Simulation summary

Q: What does hybrid DFT (HSE06) give for PbSn3Se4 (space group R3m) (remark: without spin-orbit coupling)?
A: The computed bandgap is 0.19 eV.

Task: estimate the hybrid DFT (HSE06) result for Mg1 N2 Ti1 (space group Pnma).
Answer: computed bandgap 1.67 eV

Q: What does r²SCAN+U give for Ni2PtO4 (space group Cmmm)?
A: The computed bandgap is 2.46 eV.

Task: estimate the hybrid DFT (HSE06) result for As4 Cu3 Re3 (space group R3̄).
Answer: computed bandgap 0.27 eV

Q: What does hybrid DFT (HSE06) give for S1 Se2 (space group P2₁/c)?
A: The computed bandgap is 2.27 eV.

Task: estimate the PBE0 result for Na1 O6 Sc1 Ti2 (space group R3̄).
Answer: computed bandgap 6.14 eV

Task: estimate the hybrid DFT (HSE06) result for Al1 B3 O6 (space group Pnma).
Answer: computed bandgap 7.47 eV

Q: What does hybrid DFT (HSE06) give for Mo1 O6 W1 (space group Pm)?
A: The computed bandgap is 2.83 eV.

Task: estimate the HSEsol result for Mg2 N2 Zn1 (space group I4/mmm).
Answer: computed bandgap 2.51 eV

Q: What does DFT (r2SCAN) give for O4 Sc3 (space group P2/c)?
A: The computed bandgap is 0.00 eV.

Q: What does r²SCAN+rVV10 give for Bi4As3Se (space group Pm)?
A: The computed bandgap is 0.00 eV.

Task: estimate the r²SCAN+U result for Ga1 K1 O7 V2 (space group P2₁).
Answer: computed bandgap 3.98 eV

Task: estimate the r²SCAN0 result for As6 Ge1 Si7 (space group C2/m).
Answer: computed bandgap 2.01 eV

Task: estimate the DFT (r2SCAN) result for O7 Pt3 Zn1 (space group Pmn2₁).
Answer: computed bandgap 1.37 eV

Q: What does hybrid DFT (HSE06) give for Sc3In5O12 (space group R-3)?
A: The computed bandgap is 3.76 eV.

Task: estimate the DFT (r2SCAN) result for As1 Na3 (space group P6₃/mmc).
Answer: computed bandgap 0.68 eV